Computed values

Formula; Space group; Functional; Result
Pd2ThGe2; I4/mmm, tetragonal; r2SCAN; "ωp 5.06 eV; Fermi velocity vF (rms) 6.69 ×10⁵ m/s; ρλ 13.0 ×10⁻¹⁶ Ω m²; lowest plasma frequency ωp 4.37 eV; ħω_p (max) 6.22 eV; resistivity × MFP along the best axis 9.04 ×10⁻¹⁶ Ω m²"
Zr3Hf3GeSb2; P-62m, hexagonal; r2SCAN; "Hf-site Vzz 4.00 ×10²¹ V/m²; electric field gradient asymmetry η at the hafnium nucleus 0.04; abs(CQ) for Hf 326 MHz; maximum hafnium nuclear quadrupole resonance (NQR) frequency 69.9 MHz; Zr-site Vzz -5.75 ×10²¹ V/m²; electric field gradient asymmetry η at the zirconium nucleus 0.79"